{"compound": "CoSn₂Ta₆", "space_group": "P31m, no. 157", "system": "Hᵢ⁰ defect, 27-atom cell", "method": "HSE06", "density of states N(E) averaged over approximately EF ± 0.4 eV [states/eV per atom]": 0.410}